DFT results

1. LiNbO3-type zinc metagermanate [R3c]: r2SCAN volume per atom 9 Å3/atom
2. TaRh2Zn [Fm-3m]: PET-OMAD-S (machine-learned potential) volume per atom 14 Å3/atom
3. ordered In0.5Al0.5N [I-42d], -0.5% [001] uniaxial strain: vdW-DF-cx volume per atom 13 Å3/atom
4. ordered Zr0.5Ti0.5SnC2 [P3m1]: HSE06 volume per atom 15 Å3/atom